{"formula": "Ti₈C₂N₃(201̄) surface", "sg": "C2/m", "xc": "r²SCAN", "γ_surf [J/m²]": 1.97}
{"formula": "VIn₇As₈S₃₂", "sg": "I4̄", "xc": "r²SCAN+rVV10", "remark": "the magnetic order is undecided", "largest local moment [μ_B]": 1.56, "spontaneous magnetization [T]": 0.02, "E(lowest non-FM order) − E(FM) [meV per magnetic atom]": 0.0}
{"formula": "Zn₂K₂O₃", "sg": "P2₁/c", "xc": "HSE", "formation energy [eV atom⁻¹]": -1.40}
{"formula": "Sc2O3", "sg": "R-3c", "case": "interstitial Si", "xc": "r²SCAN", "volume change on inserting one Si atom [Å3]": 18.2, "change in the cell's net magnetic moment due to a single silicon interstitial [μ_B]": 1.26}
{"formula": "bismuth tungsten oxide (Bi₂WO₆)", "sg": "Aea2", "xc": "HSE", "energy cost of the most favourable interchange of two atoms of different species [eV]": 1.87}
{"formula": "alpha-tristrontium phosphate", "xc": "the study of doping limits (r²SCAN+rVV10, against HSE06's band edges)", "n-type doping limit below the CBM [eV]": 2.10, "lowest Fermi level attainable by p-type doping, referenced to the VBM [eV]": 0.84}
{"formula": "glaserite-type V₂ScK₃O₈", "xc": "r²SCAN+rVV10", "formation energy [eV atom⁻¹]": -2.83}
{"formula": "Ir₇Nb₅", "sg": "Pmm2", "xc": "r²SCAN", "formation energy [eV atom⁻¹]": -0.53}
{"formula": "indium monophosphide (InP)", "case": "Mg substituting for In (MgIn)", "xc": "the study of a defect (r²SCAN+rVV10, against HSE06's band edges)", "E_form (mid-gap Fermi level, growth conditions favoring the defect) [eV]": 0.52}
{"formula": "K2NiF4-type calcium orthosilicate(110) surface", "xc": "r²SCAN", "γ_surf [J/m²]": 1.20}
{"formula": "CuPdTe4", "sg": "P2/m", "case": "(100) surface", "xc": "r²SCAN", "γ_surf [J/m²]": 0.24}
{"formula": "ordered Mg₀.₅Hg₀.₅Te₀.₅Se₀.₅", "sg": "R3m", "xc": "r²SCAN+rVV10", "rigidity modulus [GPa]": 14, "Young's modulus E [GPa]": 38}